DFT results

We ran rev-vdW-DF2//r2SCAN+rVV10 on the removal of one surface atom as SiCl4(g) on Cl-terminated Si(111) (one Cl per top Si atom) with 5.2 Cl per nm² additionally adsorbed (surface area of 1.15 nm² per cell) (remark: not checked against measurements; a rebuilt layer, which a real surface needn't reach; an upper bound) and found that its removal energy (at the easiest site found, with any ligands taken from the surface) is 2.57 eV.
We ran r2SCAN+rVV10 on the band of the symmetric Ru-N stretch of NH2 bonded to two Ru (mixed with the skeletal bend at Ru bonded to N and 9 Ru; one mode per cell) at the reacting site after the step NH3 → NH2* + H* (NH3 dissociates at a bond to H) on clean Ru(0001) (in-plane cell area of 1.0 nm²) (remark: the product may have lower forms) and found that its mean length of the stretching bonds is 2.104 Å, its Cartesian force constant between the bond's two atoms (along the bond) is 7.4 eV/Å² and its share of the named motion in the band is 67 %.